Calculations on TiGeO$_{4}$ (#88) with HSE06+BSE yield a binding energy of the first direct exciton of 0.460 eV, a lowest bright exciton energy of 3.932 eV and a real part of the complex refractive index at 589 nm with excitonic effects of 2.528.